First-principles data

MS-B86bl run on rhombohedral IrLiO6Sr3 (space group R-3c, no. 167), Pd-for-Ir substitution, 1 in every 4 substituted (remark: doubtful: it includes the strain energy of another functional's geometry) finished: ΔE_sub = 0.23 eV
DFT (LDA) run on cubic Ca2NH (calcium nitride hydride) (space group Fd-3m, no. 227), (110)-oriented surface, 8.8 Å thick layer finished: ionization potential = 2.68 eV
MACE-MPA-0 (machine-learned potential) run on tetragonal Mo5TaW2 (space group P42/mmc, no. 131) finished: E_f = -0.07 eV/atom
v2-sregTM run on cubic AuMgSb(110) surface (space group F-43m, no. 216), 11.4 Å thick layer finished: density of states N(E) averaged over approximately E_F ± 0.2 eV = 0.218 states/eV per atom
DFT (PBEsol) run on AuInTe3Zr, film with its surfaces parallel to the (010) planes, roughly 8 angstroms thick, using the ordered phase's crystallographic axes, outermost indium atoms replaced by silver finished: density of states N(E) averaged over approximately E_F ± 0.2 eV = 0.312 states/eV per atom
r²SCAN+rVV10 run on orthorhombic Hf3Ni4Si4 (space group Immm, no. 71), Y-for-Hf substitution (6-fold site), 1 in every 9 substituted finished: density of states N(E) averaged over approximately E_F ± 0.4 eV = 0.375 states/eV per atom
DFT (r2SCAN) run on tetragonal Al4HfIr5(110) surface (space group P4/mmm, no. 123), 6.3 Å thick layer finished: mean nearest-neighbour distance = 2.592 Å, separation of the film's two opposite outermost atomic planes = 4.833 Å, smallest interatomic separation = 2.528 Å
hybrid DFT (HSE06) run on hexagonal BiC2Sc4Zn (space group P-6m2, no. 187) (remark: doubtful: it includes the strain energy of another functional's geometry) finished: E_f = -0.63 eV/atom
DFT (r2SCAN) run on tetragonal IrPd3Sc4 (space group P4/mmm, no. 123), Ag-for-Pd substitution (14-fold site), 1 in every 12 substituted finished: cell length a = 3.233 Å, unit-cell edge length c = 13.50 Å, average bond length at the dopant site (14 nearest neighbors) = 3.054 Å, volume change per atom = 0.756 %
PBEsol+DMFT run on Al8FeRh2, film with its surfaces parallel to the (001) planes, approximately 11 Å thick, indexed in the unit cell of the ordered structure (remark: not the ground state) finished: largest persistent d-electron local moment in the paramagnet = 0.582 μB, maximum instantaneous local moment of a d shell = 1.803 μB, quasi-particle mass in units of the bare band mass = 1.411
BLYP run on Cd2Zn4S3Se3 (space group Pm) finished: computed largest energy gap near the Fermi level = 1.093 eV, computed ε(lowest unoccupied) − ε(highest occupied) = 1.093 eV
DFT (r2SCAN) run on Ba2ZnBi2 (space group Cmc21), Sn substituting for Bi (8-fold site), 1 in 12 finished: cell length a = 4.863 Å, b-axis length = 18.42 Å, unit-cell edge length c = 8.627 Å, average bond length at the dopant site (2 nearest neighbors) = 2.820 Å, volume change per atom = 0.091 %
DFT (r2SCAN) run on Ge3N4 (space group I41/amd) finished: cell length a = 5.810 Å, unit-cell edge length c = 8.213 Å
mBEEF run on InGaAl3P5 (space group P1), Ge substituting for Al (site 2 of 3), 1 in 12 (remark: doubtful: it includes the strain energy of another functional's geometry) finished: ΔE_sub = 2.59 eV
DFT (r2SCAN) run on rhombohedral B2MnO6Sr (space group R-3, no. 148) finished: cell length a = 4.791 Å, unit-cell edge length c = 16.35 Å
OFR2 run on monoclinic Al5Cu4Ru (space group Cm, no. 8), neutral H in an interstitial position, 30-atom cell, μ_i = μ_i(pure element) (remark: doubtful: it includes the strain energy of another functional's geometry) finished: energy of formation = 0.06 eV